Crystal & Symmetry & System & Method & Result & observed \\
\hline
CsGeI$_{2}$Br & No. 47 & under 2 GPa & LDA (VWN) & computed E$_{g}$ 1.34 eV & - \\
Co2WMoO8 & P2 & -1.2% uniaxial strain along [100] & DFT (PBE) & mean atomic volume 10.9 Å^3/atom & - \\
MgZn$_{2}$O$_{3}$ & No. 156 & under uniaxial strain of -3% in the [1$\bar{1}$00] direction & rigid-ion Morse (force field) & mean atomic volume 11.7 Å^3/atom & - \\
zinc-blende HgSe & F-43m & +4.5% biaxial strain in the (001) plane, other dimensions held & r2SCAN meta-GGA & strain energy per atom 34.63 meV atom⁻¹; average in-plane stress (tensile positive) 3.790 GPa & - \\
GeSi2O6 & C222 & +3% uniaxial strain along [010] & HSE06@PBE & computed E$_{g}$ 6.30 eV & - \\
Mg$_{2}$ZnO$_{3}$ & No. 164 & - & DFT (PBEsol) & cell parameter a 2.997 Å; c 7.308 Å; D$_{calc}$ 4.733 g/cc; mean nearest-neighbor separation 2.106 Å; shortest Zn–neighbor distance in the first coordination shell 2.138 Å; longest Zn–X distance (X = first-shell neighbor) 2.138 Å & - \\
W & - & - & DFT-LDA & bulk modulus 345 GPa & bulk modulus 314 GPa (bcc) \\
LuAg$_{2}$FeO$_{4}$ & No. 12 & - & DFT (PBE) & mean atomic volume 14.2 Å^3/atom & - \\